DFT results

| Compound | Space group | System | Theory | B0 [GPa] |
|---|---|---|---|---|
| orthorhombic Al3P2N | Cmc2_1 | - | PET-OMAD-S (machine-learned potential) | 110 |
| TiNbAl2 | I4/mmm | - | GGA-PBEsol | 139 |
| trigonal Ca-Tl-Cd compound Ca3TlCd2 | P-3m1 | - | PET-OMAD-S (machine-learned potential) | 35 |
| trigonal indium aluminum nitride (In2AlN3) | P-3m1 | uniaxial strain ∥ [0001]: +1.2% | GGA-PBEsol | 194 |